First-principles data

r2SCAN+rVV10 run on monoclinic Hf0.5Zr0.5O2 (P21/c) alloyed with Ca and W at 6.25% and 6.25% of the metal sites, respectively, σ = 0, single SQS configuration, Hf14Zr14Ca2W2O64 finished: one third of the trace of the static dielectric tensor at fixed strain = 19.7, lowest principal low-frequency permittivity at constant strain, electronic plus ionic = 16.0, middle principal static relative permittivity at fixed strain = 21.0, largest principal static dielectric constant at fixed strain = 22.2
r2SCAN+rVV10 run on O2 adsorbed on hydroxylated monoclinic HfO2(001), with 7.6 bridging OH per nm², coverage 0.95 per nm², intact finished: slab deformation energy = 0.01 eV, E_def(adsorbate) = 0.00 eV, interaction energy between the deformed adsorbate and the deformed surface = -0.23 eV, nonlocal correlation contribution to the adsorption energy (dispersion) = -0.13 eV, ΔZPE_ads = 0.02 eV, highest harmonic vibrational frequency of the adsorbate = 1608 cm-1
ωB97M-V//ωB97X-D3(BJ) run on gaseous TiF4(PH3), name: tetrafluoro(phosphine)titanium finished: adiabatic minus vertical energy of the cation (relaxed cation is a loose complex of fragments) = -1.70 eV, energy change of the anion on relaxation from the neutral geometry (anion consists of weakly bound fragments) = -1.05 eV
r2SCAN+rVV10//rev-vdW-DF2 run on the reaction Pt(CH3C(O)CHC(CH2)O)* → Pt* + CH3C(O)CHC(CH2)O* on Pt(111) (remark: this method puts whole depositions too far uphill) finished: ΔE_r (each adsorbed species calculated separately) = 0.46 eV